{"formula": "rutile HfO2", "sg": "P42/mnm", "case": "(100) surface, 9.7 Å film", "xc": "PBEsol", "E_vac − E_VBM [eV]": 7.76}
{"formula": "Te₂Se", "sg": "#5", "case": "(100)-oriented surface, 7.2 Å film", "xc": "PBE+D3", "remark": "doubtful: the k-points may have missed a band edge, or a crossing of bands", "E_vac − E_VBM [eV]": 4.90}
{"formula": "ordered W₀.₅Mo₀.₅Te₂", "case": "two-dimensional crystal", "xc": "rev-vdW-DF2", "E_vac − E_VBM [eV]": 5.01}
{"formula": "2H-WSSe", "case": "two-dimensional crystal, 2 layers", "xc": "PBE0@PBE", "remark": "doubtful", "E_vac − E_VBM [eV]": 4.90}
{"formula": "Ga4AlAs5", "sg": "R3m", "case": "(11-20) surface, 8.1 Å film", "xc": "optB88-vdW", "E_vac − E_VBM [eV]": 5.05}
{"formula": "HfSe₂", "case": "two-dimensional crystal", "xc": "HSE06", "E_vac − E_VBM [eV]": 5.95}
{"formula": "Janus SnSSe", "sg": "#156", "case": "two-dimensional crystal, 5 layers", "xc": "PBE+D3(BJ)", "remark": "doubtful", "E_vac − E_VBM [eV]": 5.28}
{"formula": "Y₂O₃", "case": "(100)-oriented film, about 11 Å thick, with S for the outermost O", "xc": "WC", "E_vac − E_VBM [eV]": 5.30}
{"formula": "ZnWO₄", "sg": "#13", "case": "(001)-oriented surface, 4.9 Å film", "xc": "PBE", "E_vac − E_VBM [eV]": 7.85}
{"formula": "GaAlPSb", "sg": "P3m1", "case": "(11-20) surface, 6.1 Å film", "xc": "PBE", "E_vac − E_VBM [eV]": 4.90}
{"formula": "Cd2SbPS6", "sg": "Cm", "case": "sheet, 2 layers", "xc": "PBE+D3(BJ)", "remark": "doubtful", "E_vac − E_VBM [eV]": 5.95}
{"formula": "ordered ZnS₀.₆Se₀.₄", "sg": "#160", "case": "(112̄0)-oriented surface, 3.9 Å film", "xc": "PBEsol", "E_vac − E_VBM [eV]": 6.02}
{"formula": "ordered Cd₀.₅Hg₀.₅S₀.₅Se₀.₅", "sg": "#156", "case": "(112̄0)-oriented surface, 8.6 Å film", "xc": "HSEsol", "E_vac − E_VBM [eV]": 6.38}
{"formula": "InAlCTe", "sg": "#160", "case": "(112̄0)-oriented surface, 7.1 Å film", "xc": "PBE+D4", "E_vac − E_VBM [eV]": 4.57}
{"formula": "GaTe", "sg": "#160", "case": "two-dimensional crystal, 2 layers", "xc": "rev-vdW-DF2", "remark": "doubtful", "E_vac − E_VBM [eV]": 5.11, "measured": "GaTe (C2/m): ionisation energy = 4.95 eV"}
{"formula": "Cs₂SiF₆", "sg": "#225", "case": "(110)-oriented surface, 12.5 Å film", "xc": "PBEsol", "E_vac − E_VBM [eV]": 7.79}
{"formula": "rutile GeO2", "sg": "P42/mnm", "case": "(100) surface, 6.7 Å film", "xc": "PBE", "E_vac − E_VBM [eV]": 8.45}
{"formula": "antifluorite Li₂S", "case": "(111)-oriented surface, 13.1 Å film", "xc": "LDA", "E_vac − E_VBM [eV]": 4.80}
{"formula": "HgSnCO", "sg": "R3m", "case": "(11-20) surface, 14.5 Å film", "xc": "WC", "E_vac − E_VBM [eV]": 5.00}
{"formula": "Rb₂CaHfSe₄", "sg": "#12", "case": "(010)-oriented surface, 4.0 Å film", "xc": "PBEsol", "E_vac − E_VBM [eV]": 5.06}
{"formula": "ordered ZnS₀.₅Se₀.₅", "sg": "#160", "case": "(112̄0)-oriented surface, 7.8 Å film", "xc": "PBEsol", "E_vac − E_VBM [eV]": 5.87}
{"formula": "AgCuIn₂S₄", "sg": "#82", "case": "(100)-oriented surface, 5.6 Å film", "xc": "PBE+D3(BJ)", "E_vac − E_VBM [eV]": 4.97}
{"formula": "AuI", "sg": "#138", "case": "two-dimensional crystal, 2 layers", "xc": "HSEsol", "E_vac − E_VBM [eV]": 5.54}
{"formula": "CaFCl", "sg": "#194", "case": "(112̄0)-oriented surface, 9.8 Å film", "xc": "r2SCAN+rVV10", "E_vac − E_VBM [eV]": 6.76}